DFT results

[hybrid DFT (HSE06)] rhombohedral ZnLa3N(11-20) (space group R-3c), d_slab = 14.1 Å: density of electronic states g(E) within roughly 0.2 eV on either side of the Fermi level = 0.559 states/eV per atom
[r2SCAN+rVV10] ZrTi2Te6 (space group P-31m), sheet, 2 layers: density of electronic states g(E) within roughly 0.2 eV on either side of the Fermi level = 0.375 states/eV per atom
[HSE12s] tetragonal Ni2MgSi2 (space group I4/mmm): density of electronic states g(E) within roughly 0.2 eV on either side of the Fermi level = 0.390 states/eV per atom
[DFT-PBEsol] SnRuCa, film with its surfaces parallel to the (100) planes, film thickness ~9 Å, plane indexed on the ordered lattice, Sr replacing the outermost Ca atoms: density of electronic states g(E) within roughly 0.2 eV on either side of the Fermi level = 0.807 states/eV per atom
[DFT (LDA)] Sn4AuCo, film with its surfaces parallel to the (10-10) planes, film thickness ~8 Å, {211}-oriented with respect to the parent cubic axes, In in place of the outermost Sn (remark: doubtful: a label or description may not fit the structure that was computed): density of electronic states g(E) within roughly 0.2 eV on either side of the Fermi level = 0.610 states/eV per atom
[DFT (r2SCAN)] Y3RuAl3Sn2 (space group P-62m), (10-10) surface, 12.4 Å film: density of electronic states g(E) within roughly 0.2 eV on either side of the Fermi level = 0.422 states/eV per atom
[DFT (r2SCAN)] cubic MnMoV2(110) (space group F-43m), d_slab = 8.3 Å: density of electronic states g(E) within roughly 0.2 eV on either side of the Fermi level = 0.986 states/eV per atom
[DFT-PBEsol] tetragonal FeNi(110) (space group I41/amd), d_slab = 9.9 Å: density of electronic states g(E) within roughly 0.2 eV on either side of the Fermi level = 1.079 states/eV per atom, spin polarisation in the vicinity of the Fermi level = -66.98 %, largest atomic spin magnetic moment = 2.958 μ_B
[HISS] tetragonal PtTe(101) (space group P42/mmc), d_slab = 3.4 Å (remark: doubtful): density of electronic states g(E) within roughly 0.2 eV on either side of the Fermi level = 0.224 states/eV per atom
[hybrid DFT (HSE06)] tetragonal Hf2Ge (space group I4/mcm): density of electronic states g(E) within roughly 0.2 eV on either side of the Fermi level = 0.301 states/eV per atom
[DFT (r2SCAN)] hexagonal CoIr3(11-20) (space group P-6m2), d_slab = 5.4 Å: density of electronic states g(E) within roughly 0.2 eV on either side of the Fermi level = 1.176 states/eV per atom, spin polarisation in the vicinity of the Fermi level = -5.05 %, largest atomic spin magnetic moment = 2.212 μ_B
[DFT (r2SCAN)] LaY2ScIn4 (space group R-3m), (10-10) surface, 7.6 Å film: density of electronic states g(E) within roughly 0.2 eV on either side of the Fermi level = 0.630 states/eV per atom
[rVV10] rhombohedral LuHCl (space group R-3m), free-standing 2D crystal, thickness 1 layer: density of electronic states g(E) within roughly 0.2 eV on either side of the Fermi level = 0.146 states/eV per atom
[DFT (LDA)] orthorhombic Ti2BN(100) (space group Cmcm), d_slab = 6.2 Å: density of electronic states g(E) within roughly 0.2 eV on either side of the Fermi level = 0.595 states/eV per atom
[r2SCAN+SOC] tetragonal NbTaC2(101) (space group I41/amd), d_slab = 11.9 Å: density of electronic states g(E) within roughly 0.2 eV on either side of the Fermi level = 0.300 states/eV per atom
[HSEsol] Zn2ZrY, film with its surfaces parallel to the (110) planes, with a thickness of about 7 Å, orientation given in the ordered crystal's own axes: density of electronic states g(E) within roughly 0.2 eV on either side of the Fermi level = 0.855 states/eV per atom
[OFR2] orthorhombic AuPd2Hf2(110) (space group Cmcm), d_slab = 9.3 Å: density of electronic states g(E) within roughly 0.2 eV on either side of the Fermi level = 0.632 states/eV per atom
[TASK] Ag2AsS3 (space group Imm2) (remark: doubtful): density of electronic states g(E) within roughly 0.2 eV on either side of the Fermi level = 0.317 states/eV per atom
[DFT (r2SCAN)] Y4TaN5 (space group I4), (110) surface, 21.1 Å film: density of electronic states g(E) within roughly 0.2 eV on either side of the Fermi level = 0.321 states/eV per atom
[r2SCAN+rVV10] monoclinic NiTa2Ge (space group P21/m): density of electronic states g(E) within roughly 0.2 eV on either side of the Fermi level = 0.702 states/eV per atom
[hybrid DFT (HSE06)] rhombohedral PdTi2N (space group R-3m): density of electronic states g(E) within roughly 0.2 eV on either side of the Fermi level = 0.403 states/eV per atom, avg. Fermi velocity v_F = 4.343 10⁵ m/s
[DFT-PBEsol] Ru3Co2Ni (space group P3m1), (11-20) surface, 7.9 Å film: density of electronic states g(E) within roughly 0.2 eV on either side of the Fermi level = 1.292 states/eV per atom, spin polarisation in the vicinity of the Fermi level = -34.91 %, largest atomic spin magnetic moment = 1.932 μ_B
[DFT-PBEsol] monoclinic Zn6AuPt2(010) (space group C2/m), d_slab = 7.6 Å: density of electronic states g(E) within roughly 0.2 eV on either side of the Fermi level = 0.317 states/eV per atom
[hybrid DFT (HSE06)] ZrMn2Ge2, film with its surfaces parallel to the (100) planes, with a thickness of about 8 Å, orientation given in the ordered crystal's own axes: density of electronic states g(E) within roughly 0.2 eV on either side of the Fermi level = 0.266 states/eV per atom, spin polarisation in the vicinity of the Fermi level = -16.24 %, largest atomic spin magnetic moment = 3.934 μ_B
[DFT-PBEsol] tetragonal FeUAs2(100) (space group P4/nmm), d_slab = 5.9 Å: density of electronic states g(E) within roughly 0.2 eV on either side of the Fermi level = 1.750 states/eV per atom, spin polarisation in the vicinity of the Fermi level = 58.03 %
[v2-sregTM] CsCl-type thorium monoantimonide: density of electronic states g(E) within roughly 0.2 eV on either side of the Fermi level = 0.992 states/eV per atom, avg. Fermi velocity v_F = 4.015 10⁵ m/s
[DFT (r2SCAN)] tetragonal Sn5AgSb4(100) (space group I4/mmm), d_slab = 9.0 Å: density of electronic states g(E) within roughly 0.2 eV on either side of the Fermi level = 0.528 states/eV per atom
[hybrid DFT (HSE06)] trigonal In2AgAuNi (space group P3m1): density of electronic states g(E) within roughly 0.2 eV on either side of the Fermi level = 0.369 states/eV per atom
[DFT (r2SCAN)] tetragonal SnIn2ZnSr(100) (space group I4mm), d_slab = 7.1 Å (remark: doubtful): density of electronic states g(E) within roughly 0.2 eV on either side of the Fermi level = 0.414 states/eV per atom
[DFT (r2SCAN)] tetragonal RhNb2(100) (space group I4/mcm), d_slab = 12.4 Å: density of electronic states g(E) within roughly 0.2 eV on either side of the Fermi level = 1.050 states/eV per atom
[DFT-PBEsol] hexagonal Rh3ZrGe2(10-10) (space group P63/mmc), d_slab = 11.0 Å: density of electronic states g(E) within roughly 0.2 eV on either side of the Fermi level = 0.456 states/eV per atom
[rVV10] tetragonal Ti3Se2 (space group I4/mmm): density of electronic states g(E) within roughly 0.2 eV on either side of the Fermi level = 0.518 states/eV per atom, Voigt–Reuss–Hill shear modulus = 37.61 GPa, polycrystalline Young's modulus (Hill) = 92.83 GPa, stiffness matrix element C11 = 179.5 GPa, stiffness matrix element C12 = 76.24 GPa, stiffness matrix element C13 = 16.47 GPa